aqueous conversion of [Bi(CH3N5)2(OH)2(H2O)]⁺ (roughly square pyramidal, singlet, ligand bound by 2 ring N, protonated at ring N ×2) to [Bi(CH3N5)2(OH)2]⁺ (seesaw, singlet, ligand bound by 2 ring N, protonated at ring N ×2), balanced by liquid water; ligand, in any protonation state: 5-aminotetrazolate
functional: LC-ωPBE-D3(BJ)/SMD//B3LYP-D4 with no outer waters
remark: not checked against measurements
standard Gibbs energy change at 25 °C: -10.7 kJ/mol

aqueous conversion of [ReO2(C6H6O7)(OH)(H2O)] (distorted octahedral, singlet, ligand bound by 1 alcohol O and 1 carboxyl O, protonated at carboxyl O ×2) to [ReO2(C6H6O7)(OH)] (octahedral, singlet, ligand bound by 1 alcohol O and 2 carboxyl O, protonated at carboxyl O ×2), balanced by liquid water; ligand, in any protonation state: citrate
functional: PBE0-D3(BJ)/SMD//B3LYP-D4 with no outer waters
remark: not checked against measurements
standard Gibbs energy change at 25 °C: -14.7 kJ/mol

the aqueous conversion of [TiF(OH)3(H2O)2]⁻ (distorted octahedral, doublet) to [TiF(OH)3(H2O)]⁻ (trigonal bipyramidal, doublet), balanced by liquid water
functional: PBE0-D3(BJ)/SMD//B3LYP-D4 with no outer waters
remark: not checked against measurements
standard Gibbs energy change at 25 °C: -4.6 kJ/mol

aqueous conversion of [La(C5H7O2)(OH)(H2O)4]⁺ (distorted pentagonal bipyramidal, singlet, ligand bound by 2 carbonyl O) to [La(C5H7O2)(OH)(H2O)3]⁺ (trigonal prismatic, singlet, ligand bound by 2 carbonyl O), balanced by liquid water; ligand, in any protonation state: acetylacetonate
functional: ωB97M-V/SMD//B3LYP-D4 with no outer waters
remark: not checked against measurements
standard Gibbs energy change at 25 °C: 3.6 kJ/mol

aqueous conversion of [Ce(C6H4O2)2(OH)(H2O)]²⁻ (octahedral, doublet, ligand bound by 4 phenolic O) to [Ce(C6H4O2)2(OH)(H2O)]²⁻ (pentagonal pyramidal, doublet, ligand bound by 4 phenolic O), ligand, in any protonation state: catecholate
functional: ωB97M-V/SMD//B3LYP-D4 with 12 explicit outer waters and a learned potential's vibrations
remark: not checked against measurements; unsure by about 10 kJ/mol
standard Gibbs energy change at 25 °C: 15.0 kJ/mol

aqueous conversion of [Sn(HSO4)(SO4)(OH)(H2O)3] (octahedral, singlet, ligand bound by 2 sulfuryl O, protonated at sulfuryl O) to [Sn(SO4)2(H2O)4] (octahedral, singlet, ligand bound by 2 sulfuryl O), balanced by liquid water; ligand, in any protonation state: sulfate
functional: r2SCAN-D4/SMD//B3LYP-D4 with no outer waters
remark: not checked against measurements
standard Gibbs energy change at 25 °C: 4.3 kJ/mol

aqueous conversion of [Sb(H3SiO4)2(OH)(H2O)] (seesaw, singlet, ligand bound by 2 O, protonated at O ×6) to [Sb(H3SiO4)2(OH)] (trigonal pyramidal, singlet, ligand bound by 2 O, protonated at O ×6), balanced by liquid water; ligand, in any protonation state: silicate
functional: r2SCAN-D4/SMD//B3LYP-D4 with no outer waters
remark: not checked against measurements
standard Gibbs energy change at 25 °C: 0.2 kJ/mol

the aqueous conversion of [WO3(C2H4NO2)(C2H5NO2)]⁻ (distorted octahedral, singlet, ligand bound by 1 amine N and 2 carboxyl O, protonated at amine N) to [WO2(C2H4NO2)2(OH)]⁻ (octahedral, singlet, ligand bound by 2 amine N and 1 carboxyl O), balanced by liquid water; ligand, in any protonation state: glycinate
functional: PBE0-D3(BJ)/SMD//B3LYP-D4 with no outer waters
remark: not checked against measurements
standard Gibbs energy change at 25 °C: 11.6 kJ/mol

aqueous conversion of [Ce(C2O4)2(H2O)5] (capped square antiprismatic, singlet, ligand bound by 4 carboxyl O) to [Ce(C2O4)2(H2O)4] (square antiprismatic, singlet, ligand bound by 4 carboxyl O), balanced by liquid water; ligand, in any protonation state: oxalate
functional: LC-ωPBE-D3(BJ)/SMD//B3LYP-D4 with no outer waters
remark: not checked against measurements
standard Gibbs energy change at 25 °C: -11.8 kJ/mol

the aqueous conversion of [Ga(C2H3O2)3(H2O)3] (octahedral, singlet, ligand bound by 3 carboxyl O) to [Ga(C2H3O2)3(H2O)] (octahedral, singlet, ligand bound by 5 carboxyl O), balanced by liquid water; ligand, in any protonation state: acetate
functional: ωB97M-V/SMD//B3LYP-D4 with no outer waters
remark: not checked against measurements
standard Gibbs energy change at 25 °C: -2.8 kJ/mol

aqueous conversion of [Zr(C2H4NO2)(OH)(H2O)4]²⁺ (pentagonal bipyramidal, singlet, ligand bound by 1 O on N and 1 carbonyl O, protonated at amide N) to [Zr(C2H4NO2)(OH)(H2O)5]²⁺ (dodecahedral, singlet, ligand bound by 1 O on N and 1 carbonyl O, protonated at amide N), balanced by liquid water; ligand, in any protonation state: acetohydroxamate
functional: r2SCAN-D4/SMD//B3LYP-D4 with no outer waters
remark: not checked against measurements
standard Gibbs energy change at 25 °C: 18.0 kJ/mol

aqueous conversion of [Mn(C3H4N2)2(H2O)4]²⁺ (octahedral, sextet, ligand bound by 2 ring N, protonated at ring N ×2) to [Mn(C3H4N2)2(H2O)3]²⁺ (trigonal bipyramidal, sextet, ligand bound by 2 ring N, protonated at ring N ×2), balanced by liquid water; ligand, in any protonation state: imidazole
functional: r2SCAN-D4/SMD//B3LYP-D4 with no outer waters
remark: not checked against measurements
standard Gibbs energy change at 25 °C: 5.6 kJ/mol

aqueous conversion of [LaF2(OH)(H2O)5] (distorted square antiprismatic, singlet) to [LaF2(OH)(H2O)2] (trigonal bipyramidal, singlet), water gained or lost referenced to the liquid
functional: LC-ωPBE-D3(BJ)/SMD//B3LYP-D4 with no outer waters
remark: not checked against measurements
standard Gibbs energy change at 25 °C: -34.1 kJ/mol

aqueous conversion of [Hg(CH2N5)2(H2O)2] (distorted seesaw, singlet, ligand bound by 2 ring N) to [Hg(CH2N5)2(H2O)] (T-shaped, singlet, ligand bound by 2 ring N), balanced by liquid water; ligand, in any protonation state: 5-aminotetrazolate
functional: PBE0-D3(BJ)/SMD//B3LYP-D4 with no outer waters
remark: not checked against measurements
standard Gibbs energy change at 25 °C: -3.5 kJ/mol

the aqueous conversion of [Te(HO2)2(OH)2(H2O)] (square pyramidal, singlet, ligand bound by 2 O, protonated at O ×2) to [Te(HO2)2(OH)2] (seesaw, singlet, ligand bound by 2 O, protonated at O ×2), balanced by liquid water; ligand, in any protonation state: peroxide
functional: ωB97M-V/SMD//B3LYP-D4 with 12 explicit outer waters and a learned potential's vibrations
remark: not checked against measurements; unsure by about 10 kJ/mol
standard Gibbs energy change at 25 °C: 0.0 kJ/mol

the aqueous conversion of [As(PO4)(OH)2]²⁻ (trigonal pyramidal, singlet, ligand bound by 1 phosphoryl O) to [AsO(HPO4)(OH)]²⁻ (trigonal pyramidal, singlet, ligand bound by 1 phosphoryl O, protonated at phosphoryl O), balanced by liquid water; ligand, in any protonation state: phosphate
functional: LC-ωPBE-D3(BJ)/SMD//B3LYP-D4 with no outer waters
remark: not checked against measurements
standard Gibbs energy change at 25 °C: 11.8 kJ/mol